DFT (r2SCAN) predicts that intermetallic La2Au9Zn3 (C222, orthorhombic) has an electrons per atom (filled shells, Zn 3d) of 10 and a band centre from the Fermi level (filled shells, Zn 3d) of -7.58 eV.

DFT (r2SCAN) predicts that intermetallic Y5Pt2Bi (I4/mcm, tetragonal) has an electrons per atom (filled shells, Bi 6p) of 3.9 and a band centre from the Fermi level (filled shells, Bi 6p) of -3.00 eV.

DFT (r2SCAN) predicts that the scandium selenide Sc5Se2 (C2/c, monoclinic) has a reflectance (450 nm) of 36 %, a reflectance (550 nm) of 44 %, a reflectance (633 nm) of 47 % and a reflectance (650 nm) of 47 %.

DFT (r2SCAN) gives intermetallic Hf3Ti3Al2 (Pmmm, orthorhombic) a net moment of 0.00 μB/atom.

r2SCAN+rVV10 predicts that PtSc7Br12 (R-3) has a Curie temperature of 1.4 K, a mean field temperature of 1.9 K, a Curie Weiss temperature of 1.9 K and a magnon bandwidth of 2.0 meV.

DFT (r2SCAN) gives the lithium rhodium fluoride Li4RhF7 (F-43m, cubic) a mean Bader basin volume (Li) of 2.9 Å³, a mean Bader basin volume (Rh) of 12.1 Å³ and a mean Bader basin volume (F) of 15.9 Å³.

DFT (r2SCAN) gives CCo2GeSiY2 (Cm, monoclinic) (remark: metallic, and in good metals electrons carry most of the heat) a bulk over shear modulus of 1.59, a longitudinal sound speed of 6.02 km/s, a transverse sound speed of 3.52 km/s, a mean sound speed of 3.90 km/s, a Debye temperature of 465 K and a minimum lattice thermal conductivity of 1.2 W/(m K).

r2SCAN+rVV10 gives AsBaCdPSr (Cmc21, orthorhombic) an electron density of states mass of 0.24 m_e, an effective density of conduction states at 300 K of 2.9e+18 per cm³, a distance to the next conduction band of 0.36 eV, a hole mass of 0.51 m_e, a hole density of states mass of 0.55 m_e and an effective density of valence states at 300 K of 1e+19 per cm³.

r2SCAN+rVV10 gives the strontium lead selenide Sr5PbSe6 (C2/m, monoclinic) a nearest neighbours (Pb–Se) of 3.11 Å and a nearest neighbours (Sr–Se) of 3.11 Å.

DFT (r2SCAN) predicts that the lanthanum rhodium arsenide La2Rh6As3 (P-62m, hexagonal) has a mean Bader charge (La) of 1.58 e, a mean Bader charge (Rh) of -0.33 e and a mean Bader charge (As) of -0.39 e.

DFT (r2SCAN) predicts that Hf2CoCuGe2 (P3m1) has a reflectance (450 nm) of 50 %, a reflectance (550 nm) of 50 %, a reflectance (633 nm) of 51 % and a reflectance (650 nm) of 51 %.

DFT (r2SCAN) gives intermetallic YRh2Ga5 (Immm, orthorhombic) a plasma frequency of 4.67 eV, a rms Fermi velocity of 6.13 ×10⁵ m/s, a resistivity times mean free path of 14.8 ×10⁻¹⁶ Ω m², a lowest plasma frequency of 4.00 eV, a highest plasma frequency of 5.10 eV and a resistivity times mean free path along best axis of 12.6 ×10⁻¹⁶ Ω m².